Ag8Li (P-3m1), -0.75% uniaxial strain parallel to [0001] / r2SCAN meta-GGA / average lateral strain: 0.195 %
Ag2FeCuP2O8 (P-4), +3% uniaxial strain parallel to [001] / r2SCAN meta-GGA / average lateral strain: -0.698 %